DFT results

[PET-OMat-S (machine-learned potential)] Ti4FeRh(1 1 0) surface (P4/mmm), 6.4 Å thick film: surface energy σ = 1.9 J/m^2
[rev-vdW-DF2] HfTiN2 (P6_3/mmc), neutral vacancy on the Hf sublattice, 32-atom simulation cell, with respect to the elemental phases (remark: doubtful: it includes the strain energy of another functional's geometry): E_f = 4.3 eV
[r²SCAN] Ag2Cr2SiS6 (C2/m), (010) surface, 15.4 Å film (remark: not the ground state): surface energy σ = 0.7 J/m^2
[r2SCAN+D3(BJ)] Sr2SeBr2, Te at the Br position in a sheet, 1/14 substitution: ionization potential (IP) = 6.5 eV
[r²SCAN] Ag5BiTe6 (C2/m): volume = 26 Å³ per atom
[PBEsol] Zn3S2Te (Imm2), neutral vacancy on the Zn sublattice (next to 2 S and 2 Te), 30-atom simulation cell, with respect to the elemental phases: E_f = 2.1 eV
[r2SCAN+SOC] TiTaSn(0 0 1) surface (I4/mmm), 21.9 Å thick film: calculated band-gap energy = 0.0 eV
[PBEsol] RuAl2 (I4/mmm), Ni at the Al position, 1/18 substitution (remark: doubtful): energy of substitution = 1.2 eV
[HSE06+D3(BJ)] Ta2WS5Se (Cm), sheet, 1 layer (remark: doubtful): electron work function = 6.0 eV
[r²SCAN] CoNiCu (P4mm), neutral vacancy on the Co sublattice (next to 4 Co and 8 Cu), 54-atom simulation cell, with respect to the elemental phases: E_f = 1.4 eV
[rMS-RPBEl] GdTaO4 (gadolinium orthotantalate) (P2/c), Hf at the Ta position, dopant: Hf, 25%: calculated maximum bandgap in the neighbourhood of the Fermi energy = 3.886 eV, calculated highest occupied to lowest unoccupied eigenvalue gap = 0.000 eV
[r²SCAN] Sn6As2Se3S (P-1): density of electronic states g(E) within roughly 0.4 eV on either side of the Fermi level = 0.382 states/eV per atom
[LDA] Ni6AlTe2 (Cm), neutral Al interstitial, 36-atom cell (remark: doubtful: a label or description may not fit the structure that was computed): density of electronic states g(E) within roughly 0.4 eV on either side of the Fermi level = 0.713 states/eV per atom
[r²SCAN] BaAg2SiSe2Te2 (C2), Cl at the Se position, 1/8 substitution: a-axis lattice constant = 10.11 Å, lattice constant b = 8.502 Å, lattice parameter c = 7.375 Å, average distance from the impurity site to its closest neighbour = 2.212 Å, relative change in volume per atom = -0.208 %
[LDA] Ta2MoO6 (C2/m): density of electronic states g(E) within roughly 0.4 eV on either side of the Fermi level = 0.465 states/eV per atom, spin polarisation near the Fermi level = -22.58 %, max. atomic spin moment ms = 2.068 μ_B
[HSE06] VAu3 (P4/nmm), (001) surface, 13.3 Å film: calculated band-gap energy = 0.0 eV